Simulation summary

We ran r2SCAN, for the best-conducting or the mean polarisation on ZnAl5As6 (#157) (remark: above a zero of ε1 at 0.77 eV that is too damped to count) and found that its lowest plasmon energy (best-conducting or mean polarization) is 16.19 eV.
We ran r2SCAN, for the best-conducting or the mean polarisation on Ca3Sc2S5 (#166) (remark: above a zero of ε1 at 1.13 eV that is too damped to count) and found that its lowest plasmon energy (best-conducting or mean polarization) is 1.92 eV.
We ran r2SCAN, for the best-conducting or the mean polarisation on Mg4Ti2O3N3 (#164) (remark: above a zero of ε1 at 1.14 eV that is too damped to count) and found that its lowest plasmon energy (best-conducting or mean polarization) is 18.13 eV.
We ran r2SCAN, for the best-conducting or the mean polarisation on Pd2CuZn2Al (P212121) and found that its lowest plasmon energy (best-conducting or mean polarization) is 14.54 eV.
We ran r2SCAN, for the best-conducting or the mean polarisation on BaNbO3 (P63/mmc) (remark: above a zero of ε1 at 0.78 eV that is too damped to count) and found that its lowest plasmon energy (best-conducting or mean polarization) is 1.92 eV.
We ran r2SCAN, for the best-conducting or the mean polarisation on Nb4N5 (#87) (remark: above a zero of ε1 at 2.67 eV that is too damped to count) and found that its lowest plasmon energy (best-conducting or mean polarization) is 15.49 eV.
When PbCuOTe (#129) is calculated with r2SCAN, for the best-conducting or the mean polarisation, the lowest plasmon energy (best-conducting or mean polarization) is 1.85 eV.
We ran r2SCAN+rVV10, for the best-conducting or the mean polarisation on LiMg4Pd4GeSb3 (#25) (remark: above a zero of ε1 at 1.87 eV that is too damped to count) and found that its lowest plasmon energy (best-conducting or mean polarization) is 14.67 eV.
We ran r2SCAN+rVV10, for the best-conducting or the mean polarisation on Bi9Te (Pmma) and found that its lowest plasmon energy (best-conducting or mean polarization) is 5.25 eV.
We ran r2SCAN, for the best-conducting or the mean polarisation on Ti8C3N5 (#166) (remark: above a zero of ε1 at 1.95 eV that is too damped to count) and found that its lowest plasmon energy (best-conducting or mean polarization) is 12.31 eV.
We ran r2SCAN, for the best-conducting or the mean polarisation on Na4Cu2GeSbS2 (#139) (remark: above a zero of ε1 at 2.92 eV that is too damped to count) and found that its lowest plasmon energy (best-conducting or mean polarization) is 14.07 eV.
When In3GaBi4 (#215) is calculated with r2SCAN, for the best-conducting or the mean polarisation (remark: above a zero of ε1 at 0.84 eV that is too damped to count), the lowest plasmon energy (best-conducting or mean polarization) is 12.15 eV.
We ran r2SCAN, for the best-conducting or the mean polarisation on ZnSc8Hf3Zr4N16 (#166) and found that its lowest plasmon energy (best-conducting or mean polarization) is 2.12 eV.
We ran r2SCAN, for the best-conducting or the mean polarisation on Th6AsS4 (#12) and found that its lowest plasmon energy (best-conducting or mean polarization) is 3.01 eV.
We ran r2SCAN, for the best-conducting or the mean polarisation on In2Sb4Te (#166) (remark: above a zero of ε1 at 0.24 eV that is too damped to count) and found that its lowest plasmon energy (best-conducting or mean polarization) is 14.26 eV.
When CuZnSe2 (#160) is calculated with r2SCAN, for the best-conducting or the mean polarisation, the lowest plasmon energy (best-conducting or mean polarization) is 1.95 eV.